First-principles data

1. V3SbRh12 (Im-3m): r²SCAN ΔE_f -0.38 eV per atom
2. NaCa₃Ta₄N₈ (R3̄m, no. 166), ε = +1.5% along [112̄0], all other strain components zero: GGA-PBEsol electronic density of states near the Fermi level (within about 0.4 eV) 0.301 states/eV per atom, strain energy 3.314 meV per atom, uniaxial normal stress (compression negative) 6.165 GPa
3. SrBi2SnO6 (R3), -2.4% biaxial strain in the (10-10) plane: HSE (remark: doubtful: the cells may differ in a second way, such as a distortion that only some of them made, so their differences needn't come from the stated change) theoretical electronic band gap 4.24 eV
4. V₇Li (I4/mmm, no. 139): PET-OMAD-S (machine-learned potential) ΔE_f 0.20 eV per atom
5. Rb2ZnSnTe4 (I-42m), -0.5% uniaxial strain along [001]: r²SCAN theoretical direct gap E_g,dir 1.375 eV
6. Ti₂PSn (P6₃/mmc, no. 194): r²SCAN V/N 18.0 Å3/atom
7. CsCrS₂ (Immm, no. 71): r²SCAN electronic density of states near the Fermi level (within about 0.2 eV) 0.408 states/eV per atom, spin polarization around the Fermi energy 100 %
8. Na₂Ba₂UO₂S₄ (P1̄, no. 2), +1.2% [001] uniaxial strain: DD-r2SCANH theoretical direct gap E_g,dir 3.354 eV